Crystal & System & Method & Remark & Result \\
\hline
amorphous In-Ga-Zn-O (In:Ga:Zn = 1:2:1) & Ga atom (bonded to 4 O; 3.50 Å from the defect) at an O vacancy holding one H (charge -1; as H on metal; the missing O was bonded to 1 In, 1 Ga and 1 Zn; nearest metals In at 1.6 Å, Zn at 1.9 Å, Ga at 2.1 Å, Ga at 3.1 Å and Ga at 3.3 Å) & r²SCAN & such values missed their lab check; a learned potential made the glass; it may ionize in a larger cell; metals trap two of the electrons, and in HSE06 such forms are almost never as stable as charge +1; includes a lasting rearrangement of the glass; the sign means little, as η is near 1 & ⁷¹Ga NMR quadrupolar coupling parameter C_Q 13.5 MHz; quadrupolar asymmetry parameter η_Q 0.91 \\
amorphous In-Ga mixed oxide with a molar In-to-Ga ratio of 2:1 & Ga atom (bonded to 4 O; 3.65 Å from the defect) at interstitial H (charge +1; as a hydroxyl; nearest metals In at 2.6 Å, Ga at 2.6 Å, In at 2.7 Å, In at 2.8 Å and In at 3.5 Å) & HSE06 on r2SCAN geometries & such values missed their lab check; a learned potential made the glass & ⁷¹Ga NMR quadrupolar coupling parameter C_Q -17.7 MHz \\
amorphous In-Ga mixed oxide with a molar In-to-Ga ratio of 1:5 & Ga atom (neighbours O at 1.88, 1.88, 1.89 and 1.90 Å; nearest metal Ga at 2.97 Å; 3.92 Å from the defect) at an O vacancy (charge +2; the missing O was bonded to 3 Ga; nearest metals Ga at 1.9 Å, Ga at 1.9 Å, Ga at 2.0 Å, Ga at 3.5 Å and Ga at 3.6 Å) & HSE06 on r2SCAN geometries & such values missed their lab check; a learned potential made the glass & ⁷¹Ga NMR quadrupolar coupling parameter C_Q 19.8 MHz; quadrupolar asymmetry parameter η_Q 0.76 \\
amorphous Ga2O3 & Ga atom (bonded to 4 O; to 5 O without the defect; 2.49 Å from the defect) at an O vacancy (charge +2; the missing O was bonded to 3 Ga; nearest metals Ga at 1.6 Å, Ga at 2.5 Å, Ga at 2.7 Å, Ga at 3.2 Å and Ga at 3.3 Å) & HSE06 on r2SCAN geometries & such values missed their lab check; a learned potential made the glass & ⁷¹Ga NMR quadrupolar coupling parameter C_Q -18.6 MHz \\
amorphous In-Ga-Zn-O (In:Ga:Zn = 1:3:2) & Ga atom (bonded to 4 O at 1.79 to 1.86 Å), non-defective cell, melt-quench realization 8 & LAK on r2SCAN geometries & such values missed their lab check; a learned potential made the glass & ⁷¹Ga NMR quadrupolar coupling parameter C_Q -14.5 MHz \\
amorphous Ga-Zn oxide (Ga:Zn = 1:1) & Ga atom (bonded to 4 O; 3.36 Å from the defect) at an O vacancy (charge +2; the missing O was bonded to 4 Zn; nearest metals Zn at 2.3 Å, Zn at 2.5 Å, Zn at 2.7 Å, Zn at 2.7 Å and Ga at 3.3 Å) & r²SCAN & such values missed their lab check; a learned potential made the glass & ⁷¹Ga NMR quadrupolar coupling parameter C_Q -8.6 MHz; quadrupolar asymmetry parameter η_Q 0.74 \\
amorphous In-Ga-Zn-O (In:Ga:Zn = 1:4:1) & Ga atom (bonded to 5 O at 1.87 to 2.13 Å), non-defective cell, melt-quench realization 5 & LAK on r2SCAN geometries & such values missed their lab check; a learned potential made the glass & ⁷¹Ga NMR quadrupolar coupling parameter C_Q -13.3 MHz \\
amorphous In-Ga-Zn-O (In:Ga:Zn = 2:3:1) & Ga atom (bonded to 4 O at 1.86 to 1.90 Å), non-defective cell, melt-quench realization 5 & r2SCAN with semicore states & such values missed their lab check; a learned potential made the glass; the sign means little, as η is near 1 & ⁷¹Ga NMR quadrupolar coupling parameter C_Q 14.2 MHz \\
amorphous Ga-Zn mixed oxide with a molar Ga-to-Zn ratio of 2:1 & Ga atom (bonded to 5 O; 3.12 Å from the defect) at an O vacancy holding two H (charge 0; as two H on metals; the missing O was bonded to 2 Ga and 1 Zn; nearest metals Ga at 1.7 Å, Ga at 1.9 Å, Zn at 2.0 Å, Zn at 3.0 Å and Ga at 3.1 Å) & r²SCAN & such values missed their lab check; a learned potential made the glass & ⁷¹Ga NMR quadrupolar coupling parameter C_Q 19.9 MHz; quadrupolar asymmetry parameter η_Q 0.22 \\
amorphous Ga-Zn mixed oxide with a molar Ga-to-Zn ratio of 1:2 & Ga atom (bonded to 4 O at 1.79 to 1.89 Å), non-defective cell, melt-quench realization 5 & r2SCAN with semicore states & such values missed their lab check; a learned potential made the glass; the sign means little, as η is near 1 & ⁷¹Ga NMR quadrupolar coupling parameter C_Q -20.4 MHz \\
amorphous In-Ga mixed oxide with a molar In-to-Ga ratio of 1:1 & Ga atom (bonded to 4 O; 2.98 Å from the defect) at an O vacancy with one H 4.3 Å away (charge -1; as H on metal; the missing O was bonded to 1 In and 2 Ga; the metals nearest to the vacant site are Ga at 1.6 Å, Ga at 1.7 Å, In at 1.8 Å, Ga at 2.7 Å and Ga at 4.2 Å) & HSE06 on r2SCAN geometries & such values missed their lab check; a learned potential made the glass; metals trap two of the electrons, and in HSE06 such forms are almost never as stable as charge +1 & ⁷¹Ga NMR quadrupolar coupling parameter C_Q -12.3 MHz \\
amorphous In-Ga mixed oxide with a molar In-to-Ga ratio of 1:2 & Ga atom (bonded to 4 O; to 5 O without the defect; 2.45 Å from the defect) at an O vacancy (charge 0; the missing O was bonded to 3 Ga; nearest metals Ga at 1.5 Å, Ga at 1.5 Å, Ga at 2.4 Å, Ga at 3.0 Å and Ga at 3.0 Å) & r²SCAN & such values missed their lab check; a learned potential made the glass & ⁷¹Ga NMR quadrupolar coupling parameter C_Q 23.7 MHz; quadrupolar asymmetry parameter η_Q 0.54 \\
amorphous Ga-Zn mixed oxide with a molar Ga-to-Zn ratio of 5:1 & Ga atom (bonded to 5 O; to 4 O without the defect; 3.61 Å from the defect) at interstitial H (charge +1; as a hydroxyl; nearest metals Ga at 2.3 Å, Ga at 2.4 Å, Ga at 2.7 Å, Ga at 2.9 Å and Ga at 3.1 Å) & r²SCAN & such values missed their lab check; a learned potential made the glass & ⁷¹Ga NMR quadrupolar coupling parameter C_Q -17.1 MHz; quadrupolar asymmetry parameter η_Q 0.65 \\
amorphous InGaZnO4 & Ga atom (neighbours O at 1.83, 1.90 and 1.91 Å; H at 1.52 Å; nearest metal Zn at 2.85 Å; 1.52 Å from the defect) at an O vacancy holding one H (charge -1; as H on metal; the missing O was bonded to 1 In, 1 Ga and 1 Zn; nearest metals Zn at 1.7 Å, In at 1.9 Å, Ga at 2.3 Å, Ga at 2.6 Å and Ga at 3.1 Å) & r²SCAN & such values missed their lab check; a learned potential made the glass; it may ionize in a larger cell; metals trap two of the electrons, and in HSE06 such forms are almost never as stable as charge +1 & ⁷¹Ga NMR quadrupolar coupling parameter C_Q -36.3 MHz; quadrupolar asymmetry parameter η_Q 0.42 \\
amorphous In-Ga-Zn oxide (In:Ga:Zn = 1:3:6) & Ga atom (bonded to 4 O at 1.80 to 1.88 Å), defect-free, quenched sample 8 & r2SCAN with semicore states & such values missed their lab check; a learned potential made the glass & ⁷¹Ga NMR quadrupolar coupling parameter C_Q -17.2 MHz \\